Calculated properties

beta-trisilicon tetranitride (P6₃/m), interstitial Fe, charge 0, spin 1, about S6 symmetry, nucleus: N with 3 Si at 1.73 Å, 3.3 Å from the atom with the most spin, mean of 6 alike; HSE06 hybrid DFT; isotropic ¹⁴N hyperfine coupling a -2.04 MHz; axial ¹⁴N hyperfine coupling b (A∥ = a + 2b) 0.10 MHz; quadrupole coupling eQVzz/h of ¹⁴N -2.38 MHz; field-gradient asymmetry η 0.10; net spin on the atom (in its Voronoi cell) -0.016 electrons; net s spin on the atom (in its PAW sphere) -0.001 electrons
wurtzite GaN (P63mc), interstitial N next to interstitial N, charge +1, spin 1/2, about C1 symmetry, nucleus: N with 1 N at 1.40 Å and 3 Ga at 1.94 to 2.01 Å, 1.4 Å from the atom with the most spin; r2SCAN on HSE06 geometries (remark: in a test radical the isotropic part was over 25% off the all-electron value); isotropic ¹⁴N hyperfine coupling a 0.96 MHz; axial ¹⁴N hyperfine coupling b (A∥ = a + 2b) 2.60 MHz
wurtzite aluminium nitride, complex formed by a substitutional C impurity at the N site and a vacancy on the N sublattice, charge +3, spin 1/2, about Cs symmetry, nucleus: N with 4 Al at 1.80 to 1.92 Å, 3.1 Å from the atom with the most spin, mean of 2 alike; r2SCAN on HSE06 geometries (remark: in a test radical the isotropic part was over 25% off the all-electron value); isotropic ¹⁴N hyperfine coupling a 0.49 MHz; axial ¹⁴N hyperfine coupling b (A∥ = a + 2b) 1.00 MHz